First-principles data

The (10-11) surface of Li2ZrF6 (P-31m) (12.6 Å film) was studied in GGA-PBEsol, where its IP equals 9.75 eV. Within HISS, a nanosheet of Se4 Sn1 Zr1 (remark: doubtful) is found to have an IP of 6.17 eV. The (010) surface of KNa2P (Pmmn) (9.6 Å film) was studied in vdW-DF3-opt2, where its IP equals 2.88 eV. Within HSE, P substituting for S in a sheet of H1 Nb1 S2 (1 out of 18) (remark: doubtful) is found to have an IP of 7.12 eV. Within r²SCAN, the (110) surface plane of cesium iodate (Pmn2_1, #31) (15.0 Å thick layer) is found to have an IP of 5.98 eV. The (100) surface of tetragonal Na3SbS4 (P-421c) (10.6 Å film) was studied in TM, where its IP equals 6.23 eV. Within HSE, the (010) surface plane of Cd1 Mg1 Se1 Te1 (Cc, #9) (4.4 Å thick layer) is found to have an IP of 6.41 eV. The (100) surface plane of In2 O8 Sn1 Te1 (Cmmm, #65) (10.0 Å thick layer) was studied in HISS+SOC, where its IP equals 8.18 eV.